r2SCAN meta-GGA gives Ca2ZnWO6 (C2/m, No. 12) a frequency of the highest polar LO mode of 777 1/cm. r2SCAN+U gives delafossite CuCoO2 a frequency of the highest polar LO mode of 766 1/cm. r2SCAN meta-GGA predicts that AlVO4 (P2/c) has a frequency of the highest polar LO mode of 871 1/cm. r2SCAN meta-GGA gives Sr2Sn(OH)8 (P21/c, No. 14) a frequency of the highest polar LO mode of 3768 1/cm. r2SCAN+U and HSE06 gives FeOF (P42/m, No. 84) a frequency of the highest polar LO mode of 753 1/cm. r2SCAN meta-GGA predicts that fluoborite (Mg3(BO3)F3) has a frequency of the highest polar LO mode of 1342 1/cm. r2SCAN meta-GGA predicts that olivine-type Mg2GeSe4 has a frequency of the highest polar LO mode of 320 1/cm. r2SCAN meta-GGA gives BaCeO3 (Imma, No. 74) a frequency of the highest polar LO mode of 598 1/cm. r2SCAN+U and HSE06 gives Sr3NiPtO6 (R-3c, No. 167) a frequency of the highest polar LO mode of 648 1/cm. r2SCAN and r2SCAN+rVV10 gives C12H6Li2O4 (P21/c) a frequency of the highest polar LO mode of 3206 1/cm. r2SCAN and HSE06 predicts that LiSr2CoN2 (P42/mnm) has a frequency of the highest polar LO mode of 715 1/cm. r2SCAN+U and PBEsol+U gives Ag2NiMnO4 (P2/m, No. 10) a frequency of the highest polar LO mode of 660 1/cm. r2SCAN meta-GGA gives stannite-type Ag2ZnSnS4 a frequency of the highest polar LO mode of 354 1/cm. r2SCAN meta-GGA gives Zn3(BO3)2 (P-1, No. 2) a frequency of the highest polar LO mode of 1397 1/cm. r2SCAN meta-GGA predicts that Al(SO4)(OH) (C2/c, No. 15) has a frequency of the highest polar LO mode of 3755 1/cm. r2SCAN meta-GGA gives MgZn3O4 (Cm, No. 8) a frequency of the highest polar LO mode of 632 1/cm. r2SCAN meta-GGA predicts that Rb2Zn(H2P2O7)2·2H2O (P-1, No. 2) has a frequency of the highest polar LO mode of 3492 1/cm. r2SCAN+U and HSE06 gives AlVO3 (P-1, No. 2) a frequency of the highest polar LO mode of 824 1/cm. r2SCAN and r2SCAN+rVV10 predicts that (H3O)2ZrF6 (C2/c, No. 15) has a frequency of the highest polar LO mode of 3122 1/cm. r2SCAN meta-GGA predicts that Mg2SnGeN4 (Pmn21, No. 31) has a frequency of the highest polar LO mode of 773 1/cm. r2SCAN and r2SCAN+rVV10 gives SrCa2Se3 (Immm) a frequency of the highest polar LO mode of 254 1/cm. r2SCAN meta-GGA gives Pd2ZrO6 (P-31m, No. 162) a frequency of the highest polar LO mode of 695 1/cm. r2SCAN and r2SCAN+rVV10 gives K3InP2 (Ibam, No. 72) a frequency of the highest polar LO mode of 286 1/cm. r2SCAN meta-GGA gives ErBi2O4I (P4/mmm, No. 123) a frequency of the highest polar LO mode of 526 1/cm. r2SCAN meta-GGA gives CdZnS2 (Pmn21, No. 31) a frequency of the highest polar LO mode of 337 1/cm. r2SCAN meta-GGA predicts that BaCa3Si10O6N12 (P1) has a frequency of the highest polar LO mode of 1235 1/cm. r2SCAN+U and HSE06 predicts that TiV3O8 (P1, No. 1) has a frequency of the highest polar LO mode of 983 1/cm. r2SCAN meta-GGA predicts that MgAlON (Pca21, No. 29) has a frequency of the highest polar LO mode of 879 1/cm. r2SCAN and r2SCAN+rVV10 predicts that rocksalt PbTe has a frequency of the highest polar LO mode of 119 1/cm. Experiment gives PbTe (Fm-3m) a zone-centre LO phonon of 114 cm⁻¹ (unscreened LO frequency). r2SCAN and r2SCAN+rVV10 predicts that W2MoTe4Se2 (P3m1, No. 156) has a frequency of the highest polar LO mode of 296 1/cm. r2SCAN meta-GGA gives Ca3MoO6 (P21/c, No. 14) a frequency of the highest polar LO mode of 750 1/cm. r2SCAN+U and HSE06 gives NiSn(BO3)2 (R-3, No. 148) a frequency of the highest polar LO mode of 1406 1/cm.